{"formula": "amorphous phase of Si2N2O", "case": "reaction Si-O + CH3OH → Si-OCH3 + H-O of one molecule with one Si-O bond, at one 1.63 Å bond picked for a low transition state and for a low product, with the attacked Si bonded to 3 O and 1 N, and the leaving O to 2 Si at an angle of 120° to the bond, with the molecule beside it, before it reacts", "xc": "r²SCAN+rVV10", "remark": "a learned potential made the glass", "Si–O distance (attacked atom to leaving atom) [Å]": 1.68, "d(Si–O) between the attacked atom and the O from the molecule [Å]": 1.81, "distance between the attacking molecule's oxygen and the transferring hydrogen [Å]": 0.98, "r(leaving O···transferred H) [Å]": 3.30}
{"formula": "porous organosilicate glass (SiCOH) with a CH3:Si ratio of 2:3 (Si27C18O45H54 model)", "case": "reaction Si-O + H2S → Si-SH + H-O of one molecule with one Si-O bond, at one 1.63 Å bond picked for a low product, with the attacked Si bonded to 3 O and 1 C, and the leaving O to 2 Si at an angle of 151° to the bond, in the product", "xc": "r²SCAN+rVV10", "remark": "the glass is a bond-switching model", "Si–O distance (attacked atom to leaving atom) [Å]": 4.33, "d(Si–S) between the attacked atom and the S from the molecule [Å]": 2.16, "distance between the attacking molecule's sulfur and the transferring hydrogen [Å]": 2.34, "r(leaving O···transferred H) [Å]": 0.97}